SnFe2PbO6 in Pmn2_1, #31, (010) surface, 11.0 Å film
functional: HSE06
remark: not the ground state
magnetization M: 1.00 μB/atom

Hf3Ti2In, (010) film, about 13 Å thick ({110} on the underlying tetragonal axes), with Zr for the outermost Ti
functional: r2SCAN
magnetization M: 0.15 μB/atom

CoSeBr in Pmmn, #59
functional: TASK
magnetization M: 0.02 μB/atom

V2MgCl6 in C2/m, #12, freestanding sheet, 1 layer
functional: r2SCAN+D3(BJ)
remark: not the ground state
magnetization M: 0.67 μB/atom

Mn3P in I-4, #82, (110) surface, 12.4 Å film
functional: r2SCAN
magnetization M: 2.46 μB/atom

CuNiCo2 in R3m, #160
functional: PBEsol
magnetization M: 0.92 μB/atom

AlFe3V2, (101)-cut slab, about 11 Å thick ({310} on the underlying cubic axes), with Co for the outermost Fe
functional: PBEsol
magnetization M: 0.06 μB/atom

AuNi, (001)-cut slab, about 14 Å thick, with Pd for the outermost Au
functional: HSE06
magnetization M: 0.50 μB/atom

Ni2PtFe3 in P4/mmm, #123, (110) surface, 3.6 Å film
functional: HSEsol
magnetization M: 2.01 μB/atom

Tb2O2Te in I4/mmm, (101) surface, 3.7 Å film
functional: PBEsol
magnetization M: 2.40 μB/atom

Rh5CoZr2Ti4 in I4/mmm, #139
functional: HSE06
magnetization M: 0.07 μB/atom

PtCoFe in I4mm, #107, (110) surface, 3.8 Å film
functional: HSE06
remark: doubtful: the cells may be in different spin or electronic states, so their differences needn't come from the stated change
magnetization M: 1.99 μB/atom